compound; space group; theory; remark; result
dehydrated dioptase (copper metasilicate); -; r²SCAN+U+rVV10; -; "site magnetic moment (max.) 0.71 μ_B; saturation magnetisation μ_0M_s 0.00 T; energy of the lowest non-ferromagnetic order relative to the ferromagnetic state -14 meV per magnetic atom"
Ba3PtSe; P3m1; r²SCAN+rVV10; the magnetic order is undecided; "site magnetic moment (max.) 0.04 μ_B; saturation magnetisation μ_0M_s 0.01 T; abs((N_↑ − N_↓)/(N_↑ + N_↓)) at EF 31 %"